## tetragonal P4mm PbZr<sub>0.5</sub>Ti<sub>0.5</sub>O<sub>3</sub>(001) ferroelectric capacitor with Ag(001) electrodes under short-circuit boundary conditions, 16 cation planes thick, ending in (Zr,Ti)O2 below and PbO above, ordered alloy, fcc Ag strained to fit the film, single domain, polarized toward the top interface
r2SCAN+rVV10 results
remark: not checked against measurements; sensitive to the k-mesh
out-of-plane electric field in the film (negative if it opposes the polarization): -2.3 MV/cm

## short-circuited Pt(111)/wurtzite Al<sub>0.67</sub>Sc<sub>0.33</sub>N(0001)/Pt(111) capacitor, 8 cation planes thick, ordered alloy with zigzag chains of the rarer cation, fcc Pt strained to fit the film, single domain, with 1/3 F added for each outermost cation at its top interface, polarized away from the top interface
LDA on r2SCAN+rVV10 geometries results
remark: not checked against measurements; an interface reacted
out-of-plane electric field in the film (negative if it opposes the polarization): 0.6 MV/cm

## shorted FeCAP made of (001)-oriented Pca21 HfO<sub>2</sub> and W(110) electrodes, 8 cation planes thick, bcc W strained to fit the film, abrupt single-domain model, polarization counted from cubic fluorite, with 1 O removed for each outermost cation at its top interface, polarized toward the top interface
PBEsol on r2SCAN+rVV10 geometries results
remark: not checked against measurements
out-of-plane electric field in the film (negative if it opposes the polarization): -4.6 MV/cm

## a shorted capacitor of wurtzite Al0.67Sc0.33N (0001) between Nb(111) electrodes, 8 cation planes thick, ordered alloy with zigzag chains of the rarer cation, bcc Nb strained to fit the film, abrupt single-domain model
PBEsol on r2SCAN+rVV10 geometries results
remark: not checked against measurements; the electrode is strained by up to 5.3%
out-of-plane electric field in the film (negative if it opposes the polarization): -1.3 MV/cm